First-principles data

When Cd replacing Mg in Mg4SnSiO8 (space group F-43m, no. 216) (1 in 8) is calculated with r2SCAN (remark: doubtful), the energy of substitution is 4.3 eV.
We ran SevenNet-0 (machine-learned potential) on Cu replacing Mg in MgCdSSe (space group P3m1, no. 156) (1 in 9) and found that its energy of substitution is 2.6 eV.
When P replacing Se (next to 3 W) in TaWSe4 (tantalum tungsten selenide) (space group P-6m2, no. 187) (1 in 16) is calculated with PET-OMat-S (machine-learned potential) (remark: doubtful: it includes the strain energy of another functional's geometry), the energy of substitution is 1.0 eV.
When Ge substituting for Al in AlSb (space group P3m1) (1 in 18) is calculated with MACE-MPA-0 (machine-learned potential), the energy of substitution is 0.8 eV.
When N substituting for S in PdSeS (space group P21/c) (1 in 8) is calculated with r2SCAN (remark: doubtful: it includes the strain energy of another functional's geometry), the energy of substitution is 2.4 eV.
When Cl replacing Se (site 4 of 6) in Hf4SSe6Te (space group Pm, no. 6) (1 in 12) is calculated with LDA (remark: doubtful: it includes the strain energy of another functional's geometry), the energy of substitution is -1.0 eV.
When Ge replacing Al (4-fold site) in intermetallic SrAl4 (space group I4/mmm, no. 139) (1 in 20) is calculated with PBE (remark: doubtful: it includes the strain energy of another functional's geometry), the energy of substitution is 0.0 eV.
When P replacing Si (site 4 of 6) in ordered Ge0.4Si0.6 (space group Cm, no. 8) (1 in 18) is calculated with PBE+rVV10L (remark: doubtful: it includes the strain energy of another functional's geometry), the energy of substitution is 0.3 eV.
We ran PBEsol on Au replacing Rh in intermetallic Li2RhGa (space group F-43m, no. 216) (1 in 8) (remark: doubtful) and found that its energy of substitution is -0.2 eV.
When In replacing Zn in ordered Mg0.75Zn0.25O (space group Pm-3m, no. 221) (1 in 4) is calculated with PBE, the energy of substitution is 2.2 eV.
When Al replacing Sn in SnSe2 (tin diselenide) (space group I41/amd, no. 141) (1 in 8) is calculated with SCAN (remark: doubtful: it includes the strain energy of another functional's geometry), the energy of substitution is -0.6 eV.
We ran rev-vdW-DF2 on Se replacing Te (next to 3 Sb) in GeSb2Te4 (GST124) (space group R3m, no. 160) (1 in 16) and found that its energy of substitution is -0.1 eV.